r2SCAN+rVV10 run on alpha-MoHg2O4 in C2/c, No. 15 finished: specific heat at constant volume at 298 K = 0.249 J g⁻¹ K⁻¹
r2SCAN+U run on ZnVO(PO4) in C2/c finished: specific heat at constant volume at 298 K = 0.598 J g⁻¹ K⁻¹
DFT (r2SCAN) run on Ti2ZnCaO6 in C2/c, No. 15 finished: specific heat at constant volume at 298 K = 0.634 J g⁻¹ K⁻¹
DFT (r2SCAN) run on BaCl2·H2O in Pnma, No. 62 finished: specific heat at constant volume at 298 K = 0.498 J g⁻¹ K⁻¹
DFT (r2SCAN) run on ErVO4 in I41/amd finished: specific heat at constant volume at 298 K = 0.392 J g⁻¹ K⁻¹
DFT (r2SCAN) run on RuCa6O8 in Fm-3m, No. 225 finished: specific heat at constant volume at 298 K = 0.649 J g⁻¹ K⁻¹
r2SCAN+rVV10 run on WBa2S5 in I4mm, No. 107 finished: specific heat at constant volume at 298 K = 0.297 J g⁻¹ K⁻¹
r2SCAN+rVV10 run on InAgTeSe in Cc, No. 9 finished: specific heat at constant volume at 298 K = 0.225 J g⁻¹ K⁻¹